DFT results

DFT-r2SCAN gives LaSc3 (space group P-6m2) a nearest neighbours (Sc–Sc) of 3.21 Å and a nearest neighbours (La–La) of 3.41 Å.
DFT-r2SCAN predicts that KCaSiO3(OH) (space group P21) has a nearest neighbours (H–O) of 1.02 Å, a nearest neighbours (Si–O) of 1.62 Å, a nearest neighbours (Ca–O) of 2.29 Å and a nearest neighbours (K–O) of 2.57 Å.
r2SCAN+rVV10 predicts that SrAgSb2 (space group Pnma) has a nearest neighbours (Ag–Sb) of 2.81 Å, a nearest neighbours (Sb–Sb) of 2.92 Å and a nearest neighbours (Sr–Sb) of 3.37 Å.
DFT-r2SCAN gives Ca2N2S (space group C2/c) a nearest neighbours (N–N) of 1.25 Å, a nearest neighbours (Ca–N) of 2.31 Å and a nearest neighbours (Ca–S) of 2.79 Å.
r2SCAN+rVV10 gives K3Ag3Bi2 (space group R-3m) a nearest neighbours (Ag–Bi) of 2.80 Å and a nearest neighbours (K–Bi) of 3.54 Å.
DFT-r2SCAN gives V3Ru3Si2 (space group R3m) a nearest neighbours (V–V) of 2.47 Å, a nearest neighbours (V–Ru) of 2.53 Å, a nearest neighbours (Ru–Si) of 2.54 Å and a nearest neighbours (V–Si) of 2.54 Å.
r2SCAN+rVV10 gives KMnNpTe3 (space group P21/m) a nearest neighbours (Mn–Te) of 2.68 Å, a nearest neighbours (Np–Te) of 3.12 Å and a nearest neighbours (K–Te) of 3.50 Å.
DFT-r2SCAN predicts that NaBiPd2F8 (space group I422) has a nearest neighbours (Pd–F) of 1.99 Å, a nearest neighbours (Bi–F) of 2.37 Å and a nearest neighbours (Na–F) of 2.42 Å.